compound  space group  case  theory  strain-induced change in total energy [meV/atom]  average in-plane stress (tensile positive) [GPa]
W2MoSi6  C222  +1% biaxial strain in the (001) plane  PET-OMat-S (machine-learned potential)  2.753  3.173
monoclinic La2TaSbO8  Cm, no. 8  +2% biaxial (010) strain at constant perpendicular cell length  PET-OMAD-S+D3(BJ) (machine-learned potential)  8.109  4.604